Calculated properties

- [Ta(C₃H₇NO₂)(OH)₅] (solvent: water), octahedral, singlet, ligand bound by 1 carboxyl O, protonated at amine N; ligand, in any protonation state: β-alaninate: ωB97M-V/SMD//B3LYP-D4 with no outer waters Wiberg bond index (WBI) for Ta–O(carboxyl) 0.41, smallest WBI between Ta and coordinated OH⁻ 0.64, WBI_max(Ta–OH) 0.86
- Si–K pair (neutral atoms, isolated), ΔE = E_pair − ΣE_atom, lowest electronic state identified: scalar-relativistic r²SCAN (remark: not checked against measurements) E_int at R = 1 Å 82.40 eV, E_int at R = 1.1 Å 54.44 eV, E_int at R = 1.2 Å 35.96 eV, E_int at R = 1.3 Å 23.97 eV, E_int at R = 1.4 Å 16.21 eV, E_int at R = 1.5 Å 11.14 eV
- gaseous Si(SiCl3)Cl2, name: dichloro(trichlorosilyl)silicon: ωB97M-V without VV10//ωB97X-D3(BJ) dipole moment μ 0.71 D
- Rh [Fm-3m], randomly placed interstitial O atoms, c = 12.0/100 per lattice site: PBEsol volumetric mass density 11.8 g/cm³, volumetric strain with respect to the ideal crystal with an equal number of sites (error bar of at least 0.5 percentage points) 9.7 %
- electron-induced cleavage of a free GeH(OH)₃ molecule into neutral GeH(OH)₂, the OH⁺ fragment ion and 2 outgoing electrons: ωB97M-V//ωB97X-D3(BJ) (remark: not checked against measurements) 0 K thermochemical limit for the reaction 17.44 eV
- gas-phase dissociative ionization e⁻ + RhCp(C4H6) → Rh(C4H6) + Cp⁺ + 2 e⁻, ligand: butadiene: ωB97M-V//ωB97X-D3(BJ) (remark: not checked against measurements) 0 K thermochemical limit for the reaction 12.57 eV
- amorphous Ga-Zn-O with Ga:Zn = 2:1, O atom (bonded to 2 Ga and 1 Zn at 1.85 to 1.98 Å), non-defective cell, melt-quench realization 1: r²SCAN with semicore states (remark: such values missed their lab check; a learned potential made the glass) C_Q (e²qQ/h) of ¹⁷O 4.18 MHz
- hydroxylated α-Al₂O₃(0001) surface (15.3 bridging OH nm⁻²), reaction O-H* + O-SiH2(NEt2)* → (O)2SiH2* + HNEt2 (later ligand exchange; following O-H* + SiH2(NEt2)2 → O-SiH2(NEt2)* + HNEt2; the grafted Si is bonded to one O of the surface), periodic surface cell, 1.37 nm²: r²SCAN+rVV10 (remark: not checked against measurements) ΔE_rxn (separated products, best site found) 0.53 eV, ΔEr to the adsorbed product state, prior to desorption 0.49 eV